When SrIn2GeSi (P3m1) is calculated with r2SCAN, the NN In–Si separation is 2.69 Å, the NN In–Ge separation is 2.72 Å and the NN Sr–Ge separation is 3.22 Å.

When Ca2PaNpO8 (No. 10) is calculated with r2SCAN, the NN Np–O separation is 1.94 Å, the NN Pa–O separation is 2.09 Å and the NN Ca–O separation is 2.35 Å.

We ran r2SCAN on W2Ru5Ir (No. 139) and found that its NN Ru–Ir separation is 2.71 Å, its shortest Ru–Ru bond length is 2.71 Å and its NN W–Ru separation is 2.71 Å.

When Cs3KOBr2 (No. 71) is calculated with r2SCAN+rVV10, the NN K–O separation is 2.61 Å, the NN Cs–O separation is 2.80 Å and the NN Cs–Br separation is 3.63 Å.

We ran r2SCAN+U on Cs4CaNp3O12 (No. 229) and found that its NN Np–O separation is 1.93 Å, its NN Ca–O separation is 2.46 Å and its NN Cs–O separation is 3.10 Å.

We ran r2SCAN+rVV10 on SrSn2Bi (No. 123) and found that its shortest Sn–Sn bond length is 3.40 Å and its NN Sr–Bi separation is 3.40 Å.

When LaZnSn (No. 194) is calculated with r2SCAN, the NN Zn–Sn separation is 2.73 Å, the NN La–Zn separation is 3.11 Å and the NN La–Sn separation is 3.34 Å.

We ran r2SCAN on Cs2SrP2O6 (No. 166) and found that its NN P–O separation is 1.54 Å, its NN Sr–O separation is 2.52 Å and its NN Cs–O separation is 3.14 Å.